Calculated properties

At the HISS level, the Ti$_{Hf}$–N$_{i}$ center in baddeleyite-type HfO$_2$ (net spin 0 μB at charge +1 and 1 μB at charge 0, in a metastable form at charge 0) (remark: one charge is never the lowest (negative U); such values missed their lab check) shows a vertical emission energy for radiative electron capture at charge state +1 of 1.75 eV and an E$_{opt}$ (vertical), electron photoionization to the conduction band from charge 0 of 3.84 eV.